crystal	space group	case	theory	remark	result
hexagonal La2O3	P-3m1	N on O's site, net spin 0 μB at charge +1 and 1 μB at charge 0, in a metastable form at charge +1	HISS	one charge is never the lowest (negative U); a lower electronic state was found; the carrier changes its orbital on the way; the host also self-traps holes; such barriers missed their lab check, and real ones can be far lower	Marcus capture barrier (hole capture at charge 0) 0.03 eV
amorphous indium gallium zinc oxide with an atomic ratio of In:Ga:Zn = 3:2:1	-	O atom (bonded to 1 In, 1 Ga and 2 Zn; to 1 Ga and 2 Zn without the defect; 3.84 Å from the defect) at interstitial H (charge +1; as a hydroxyl; nearest metals Ga at 2.4 Å, Zn at 2.4 Å, Zn at 2.6 Å, In at 2.6 Å and In at 2.7 Å)	DFT (r2SCAN)	such values missed their lab check; a learned potential made the glass	quadrupole coupling C_Q of ¹⁷O -3.89 MHz; field-gradient asymmetry η 0.87
aqueous reaction SiF3(N(CH3)2) + H3PO4 → CH3(NHCH3) + SiF3(OP(O)(OH)2)	-	undissociated solutes at 1 mol L⁻¹ in pure water, no explicit solvent molecules	PBE0-D3(BJ)/SMD//B3LYP-D4	checked against only a few measurements	Gibbs energy of reaction at 25 °C -22.6 kJ/mol
gas-phase protolysis MoO2(acac)2 + HCl → MoO2(acac)Cl + Hacac	-	Hacac: acetylacetone (enol), acac: acetylacetonate	r2SCAN-D4//ωB97X-D3(BJ)	the same calculation in ωB97M-V missed its lab check on activation energies	activation enthalpy at 298 K (from separated reactants, singlet path) 34.6 kJ/mol
Cl loss from SiHCl3* to form SiHCl2* and Cl* on the Si-terminated (111) facet of C54-type TiSi2 already bearing 13.2 F adatoms per nm²	-	1.36 nm² of surface per periodic cell	r2SCAN+rVV10//rev-vdW-DF2	the same calculation in rev-vdW-DF2 missed its lab check on clean surfaces' barriers; the surface itself rearranges; counts from the reactant's rearranged layer; the search may have missed a lower arrangement of the layer; may include a further rebuilding of the surface; the layer is metastable; further bonds break past the saddle	energy of the transition state relative to the gas-phase reactant 2.41 eV; energy of the transition state less that on the clean surface, both relative to the gas 2.06 eV
unsupported 6-cation-layer slab model of the rutile (P42/mnm) TiO2 (110) surface	-	2x1 cell, bare film, In-doped at 2 Ti sites with 1 O vacancy, cell area 38 Å², dopants in the 2nd cation layer	r2SCAN+rVV10	not checked against measurements; the k-mesh can miss a band edge	ionisation energy (face near the dopants) 7.24 eV; ionisation energy (far face) 7.58 eV; electron affinity (face near the dopants) 4.93 eV; electron affinity (far face) 5.28 eV; computed band gap (counting any surface states) 2.30 eV
a-In-Zn-O (cation ratio In:Zn = 2:1)	-	Zn atom (bonded to 4 O; 2.36 Å from the defect) at interstitial H (charge +1; as a hydroxyl; nearest metals Zn at 2.4 Å, In at 2.8 Å, In at 2.8 Å, In at 2.9 Å and In at 3.2 Å)	HSE06 on r2SCAN geometries	such values missed their lab check; a learned potential made the glass	quadrupole coupling C_Q of ⁶⁷Zn 26.5 MHz
wurtzite GaN	P63mc	defect pair of a Mn dopant on a Ga site and a B dopant on a Ga site, charge -1, spin 5/2, about C1 symmetry, nucleus: Ga with 4 N at 1.91 to 1.96 Å, 3.25 Å from the atom with the most spin	hybrid DFT (HSE06)	the isotropic part lacks core polarization	principal ⁶⁹Ga hyperfine value (smallest in size) 8.38 MHz; principal ⁶⁹Ga hyperfine value (middle in size) 9.04 MHz; principal ⁶⁹Ga hyperfine value (largest in size) 10.5 MHz
a-In-Ga-O (cation ratio In:Ga = 1:1)	-	Ga atom (bonded to 5 O; to 4 O without the defect; 3.51 Å from the defect) at an O vacancy (charge 0; the missing O was bonded to 1 In and 2 Ga; nearest metals In at 1.3 Å, Ga at 1.6 Å, In at 3.5 Å, Ga at 3.5 Å and Ga at 3.5 Å)	LAK on r2SCAN geometries	such values missed their lab check; a learned potential made the glass; includes a lasting rearrangement of the glass	quadrupole coupling C_Q of ⁷¹Ga -20.2 MHz
β-Ga2O3	C2/m	defect pair of a Zn dopant on a Ga site and a C dopant on an O site, charge 0, spin 1/2, on the Ga site with 4 O at a mean 1.84 Å and the O site with 3 Ga at a mean 1.87 Å, about C1 symmetry, nucleus: Ga with 4 O at 1.81 to 2.00 Å, 2.85 Å from the atom with the most spin	hybrid DFT (HSE06)	the isotropic part lacks core polarization	isotropic ⁶⁹Ga hyperfine coupling a 20.8 MHz; axial ⁶⁹Ga hyperfine coupling b (A∥ = a + 2b) 1.51 MHz
aqueous cleavage of the Si-Si bond of SiF3-SiH2BH3⁻ (a cluster model of boron-doped silicon) by water	-	associative reaction in pure water with 3 more waters included explicitly	DLPNO-CCSD(T)/CBS//B3LYP-D4 plus ωB97M-V/SMD solvation	this method missed its lab check	Gibbs energy of the reactant complex relative to the separated reactants (25 °C) 24.9 kJ/mol; Gibbs energy of the first transition state relative to the separated reactants (Si-O forms and 2 H transfers, 25 °C) 77.5 kJ/mol; Gibbs energy of the intermediate relative to the separated reactants (adduct, 25 °C) 56.1 kJ/mol; Gibbs energy of the second transition state relative to the separated reactants (Si-Si breaks and H transfer, 25 °C) 155.8 kJ/mol; Gibbs energy of the product complex relative to the separated reactants (25 °C) -74.5 kJ/mol
a-In-Zn-O (cation ratio In:Zn = 1:2)	-	hydroxyl's O at interstitial H (charge +1)	r2SCAN with a full core hole	such values missed their lab check; a learned potential made the glass; some sites aren't minima in HSE06; some sites include a lasting rearrangement of the glass	centroid of the O K-edge absorption (over 528 to 548 eV, with 1 eV broadening, calibrated to ZnO's measured peak, mean over the 3 sites where it's bonded to 2 In) 539.28 eV; centroid of the O K-edge absorption (over 528 to 548 eV, with 1 eV broadening, calibrated to ZnO's measured peak, mean over the 6 sites where it's bonded to 2 In and 1 Zn) 539.51 eV; centroid of the O K-edge absorption (over 528 to 548 eV, with 1 eV broadening, calibrated to ZnO's measured peak, mean over the 9 sites where it's bonded to 1 In and 2 Zn) 539.30 eV; centroid of the O K-edge absorption (over 528 to 548 eV, with 1 eV broadening, calibrated to ZnO's measured peak, mean over the 6 sites where it's bonded to 3 Zn) 539.80 eV; shift of the onset of the O K-edge absorption (relative to the same atom without the defect, mean over 27 sites) 1.75 eV; shift of the onset of the O K-edge absorption (relative to the same atom without the defect, lowest of 27 sites) 1.11 eV
amorphous HfAl2O5	-	reaction Al-O + H2 → Al-H + H-O of one molecule with one Al-O bond, lowest found in a search over such bonds	rev-vdW-DF2 on r2SCAN+rVV10 geometries	the same calculation in r2SCAN+rVV10 missed its lab check on reaction energies; a learned potential made the glass; the search is unsure in glasses with a metal; the attacked bond doesn't fully break	reaction energy (from the free gas and the empty glass, negative if favourable) 0.74 eV
amorphous Ga-Zn oxide (Ga:Zn = 1:2)	-	O atom (bonded to 2 Ga and 1 Zn; to 1 Ga and 2 Zn without the defect; 2.75 Å from the defect) at an O vacancy holding one H (charge +1; as H on metal; the missing O was bonded to 2 Ga and 1 Zn; nearest metals Zn at 1.9 Å, Ga at 2.0 Å, Ga at 2.4 Å, Zn at 3.2 Å and Ga at 3.3 Å)	DFT (r2SCAN)	such values missed their lab check; a learned potential made the glass	quadrupole coupling C_Q of ¹⁷O -3.29 MHz; field-gradient asymmetry η 0.23
fluorinated rutile SnO2(110), with 9.3 F per nm²	-	reaction Sn* + 4 F* + 2 THF(g) → Sn vacancy + SnF4(THF)2(g) at a top Sn atom (originally bonded to 5 O and 1 F), 1.29 nm² cell	rev-vdW-DF2//r2SCAN+rVV10	not checked against measurements; sensitive to the slab's thickness	overall reaction energy per atom removed 2.85 eV
Si3H8* → SiH3SiHSiH3* + H*, Co/Si-terminated CoSi(100), 2.6 acac nm⁻² precoverage	-	1.56 nm² cell, acac: acetylacetonate	optB88-vdW//rev-vdW-DF2	the same calculation in rev-vdW-DF2 missed its lab check on clean surfaces' barriers	reverse activation barrier from the separately adsorbed products 0.17 eV; energy of the transition state relative to the gas-phase reactant -1.14 eV
C-doped cubic BN (F-43m) with 6.25% of the B sites substituted (5.3×10²¹ cm⁻³)	-	neutral dopants in a periodic supercell, lattice constants fixed at the undoped r2SCAN values, 3m site symmetry, without SOC	LAK on r2SCAN geometries	not checked against measurements; the valence band edge is ill-defined	computed mean energy of the majority-spin impurity band in the gap (above the valence band edge) 3.55 eV; computed bottom of the majority-spin impurity band in the gap (above the valence band edge) 3.03 eV; computed top of the majority-spin impurity band in the gap (above the valence band edge) 3.75 eV; filling of the majority-spin impurity band in the gap 100 %; share on C of the majority-spin impurity band in the gap 46 %; share on C's neighbors of the majority-spin impurity band in the gap 33 %
uncovered (111) face of copper	-	surface Cu atom (bonded to 9 Cu, and to S of the adsorbate; 0.1 Å above the adsorbate-free surface's top heavy atom; one of 2 alike) beside intact adsorbed Me2S2, adsorbed at a surface density of 1.14 × 10¹⁴ per cm²	r2SCAN ΔSCF on r2SCAN+rVV10 geometries	its lab check passed, but had no case like this; at best metastable, as a reacted form is lower	core-level Cu 2p3/2 binding energy (from the Fermi level, calibrated to one measured line) 932.86 eV; core-level Cu 2p3/2 binding-energy shift (relative to the substrate's own line) 0.06 eV; initial-state part of the Cu 2p3/2 shift (relative to the substrate's own line) 0.12 eV; final-state (screening) part of the Cu 2p3/2 shift (relative to the substrate's own line) -0.06 eV
wurtzite ZnO	P63mc	Ag on Zn's site next to a vacancy of Zn, net spin 1 μB at charge -2 and 0 μB at charge -3	DFT (r2SCAN)	the pair isn't bound at some charges; one charge would lose its carrier to a band; such values missed their lab check	emission width at 0 K (hole capture at charge -3) 0.31 eV
ordinary bond between two Si atoms with extra F close to where SiO2 meets the (001) face of silicon (interface model 2)	-	1.9 angstroms inside the silicon from interface 1	hybrid DFT (HSE06)	one site in one model; the passivant doesn't stay bonded at the defect; the defect moves or rebonds away from this site; its rebonding leaves an atom further out short of a bond; this method missed its lab check	transition level above valence band of Si (+1/-1) 0.95 eV
a-Ga-Zn-O (cation ratio Ga:Zn = 2:1)	-	mean spectrum of 64 random O atoms, pristine, broadened by 1 eV, energies aligned to the experimental peak of ZnO	r2SCAN with half a core hole	such values missed their lab check; a learned potential made the glass	onset of the O K-edge absorption (where the cross-section reaches 0.25 Mb) 532.71 eV; centroid of the O K-edge absorption (over 528 to 548 eV) 539.22 eV; peak energy of the O K-edge absorption (the only peak) 537.8 eV
rhombohedral BaTiO3	-	W interstitial defect, chemical potentials referenced to the elemental phases	rev-vdW-DF2 with HSE06 band edges	a lower state may be missing; an unsure finite-size correction; the guest may have taken a host atom's site; not checked against measurements	formation energy with Fermi level in mid gap 1.78 eV; most stable charge with Fermi level in mid gap 6 e
Ge(001) surface with a 2×1 surface unit cell and H termination	-	reaction GeCl2(g) + H* → GeHCl2* (insertion in a surface bond) at a surface Ge atom, cell cross-section 2.56 nm² parallel to the surface	r2SCAN+rVV10	-	zero-point correction to the activation barrier (from the adsorbed state) -0.02 eV; zero-point correction to the transition-state energy (relative to the separated reactants) -0.01 eV; zero-point correction to the adsorption energy before reaction 0.01 eV; zero-point correction to the reaction energy (from the separated reactants to the product) 0.05 eV
a-In-Zn-O (cation ratio In:Zn = 5:1)	-	O atom (neighbours Zn at 1.85 Å (which has 4 O), In at 2.04 Å (5 O), In at 2.04 Å (6 O)), quenched structure 4, no defects, broadening of 1 eV, energy axis shifted so the ZnO peak matches experiment	r2SCAN with a full core hole	such values missed their lab check; a learned potential made the glass	onset of the O K-edge absorption (where the cross-section reaches 0.25 Mb) 531.58 eV; centroid of the O K-edge absorption (over 528 to 548 eV) 538.59 eV; peak energy of the O K-edge absorption (the only peak) 534.1 eV